First-principles data

Within DFT-r2SCAN, Mn5Ga2Al (space group I4/mmm, no. 139) is found to have an Al 3p orbital occupancy per atom of 2.8 and an occupied Al 3p band center relative to the Fermi level of -3.31 eV.

Within DFT-r2SCAN, Ca5Sn3Br (space group C2/m, no. 12) is found to have a Sn 5s orbital occupancy per atom of 1.7, a DOS-weighted average of E − E_VBM over occupied Sn 5s states of -6.90 eV, a Sn 5p orbital occupancy per atom of 4.0, a DOS-weighted average of E − E_VBM over occupied Sn 5p states of -1.46 eV, a Br 4p orbital occupancy per atom of 5.7 and a DOS-weighted average of E − E_VBM over occupied Br 4p states of -5.87 eV.

Ca3Mg7Al2 (space group R-3m, no. 166) was studied in DFT-r2SCAN, where its Al 3p orbital occupancy per atom equals 3.2 and its occupied Al 3p band center relative to the Fermi level equals -2.23 eV.

ScNb6Sn5 (space group R-3m, no. 166) was studied in DFT-r2SCAN, where its Sc 3d orbital occupancy per atom equals 1.8, its occupied Sc 3d band center relative to the Fermi level equals -1.57 eV, its Nb 4d orbital occupancy per atom equals 4.3, its occupied Nb 4d band center relative to the Fermi level equals -2.05 eV, its Sn 5s orbital occupancy per atom equals 1.3 and its occupied Sn 5s band center relative to the Fermi level equals -7.85 eV.

Within DFT-r2SCAN, MgZrNiPt (space group F-43m, no. 216) is found to have a Zr 4d orbital occupancy per atom of 3.3, an occupied Zr 4d band center relative to the Fermi level of -2.81 eV, a Ni 3d orbital occupancy per atom of 8.9, an occupied Ni 3d band center relative to the Fermi level of -1.94 eV, a Pt 5d orbital occupancy per atom of 9.0 and an occupied Pt 5d band center relative to the Fermi level of -4.03 eV.

Within r2SCAN+U, Nd2Cu(SO4)2(TeO3)2 (space group P-1, no. 2) is found to have a Te 5p orbital occupancy per atom of 1.9, a DOS-weighted average of E − E_VBM over occupied Te 5p states of -3.90 eV, a S 3p orbital occupancy per atom of 1.2, a DOS-weighted average of E − E_VBM over occupied S 3p states of -6.43 eV, an O 2p orbital occupancy per atom of 4.9 and a DOS-weighted average of E − E_VBM over occupied O 2p states of -2.79 eV.

Within r2SCAN+rVV10, CuPt2Te4 (space group Cmmm, no. 65) is found to have a Te 5p orbital occupancy per atom of 4.2 and an occupied Te 5p band center relative to the Fermi level of -3.78 eV.

Within r2SCAN+rVV10, Fr2Li3Br5 (space group C2/m) is found to have a Br 4p orbital occupancy per atom of 5.8 and a DOS-weighted average of E − E_VBM over occupied Br 4p states of -0.96 eV.

Within r2SCAN+U, NiCoGaO4 (space group P4122) is found to have a Ga 4p orbital occupancy per atom of 0.7, a DOS-weighted average of E − E_VBM over occupied Ga 4p states of -4.62 eV, an O 2p orbital occupancy per atom of 5.0 and a DOS-weighted average of E − E_VBM over occupied O 2p states of -3.62 eV.

Within DFT-r2SCAN, RuAu2Zn5 (space group I4/mmm) is found to have a Ru 4d orbital occupancy per atom of 8.1, an occupied Ru 4d band center relative to the Fermi level of -2.13 eV, an Au 5d orbital occupancy per atom of 9.8, an occupied Au 5d band center relative to the Fermi level of -5.21 eV, a Zn 3d orbital occupancy per atom of 10 and an occupied Zn 3d band center relative to the Fermi level of -7.79 eV.

Within r2SCAN+U, double perovskite Ba2CoWO6 is found to have a Ba 5p orbital occupancy per atom of 5.9, a DOS-weighted average of E − E_VBM over occupied Ba 5p states of -10.75 eV, a Co 3d orbital occupancy per atom of 7.2, a DOS-weighted average of E − E_VBM over occupied Co 3d states of -2.58 eV, a W 5d orbital occupancy per atom of 3.1 and a DOS-weighted average of E − E_VBM over occupied W 5d states of -4.41 eV.

Within r2SCAN+rVV10, C6H5ClN2O (space group P21/c, no. 14) is found to have a C 2p orbital occupancy per atom of 2.6, a DOS-weighted average of E − E_VBM over occupied C 2p states of -4.91 eV, a H 1s orbital occupancy per atom of 0.6, a DOS-weighted average of E − E_VBM over occupied H 1s states of -6.07 eV, an O 2p orbital occupancy per atom of 4.7 and a DOS-weighted average of E − E_VBM over occupied O 2p states of -2.47 eV.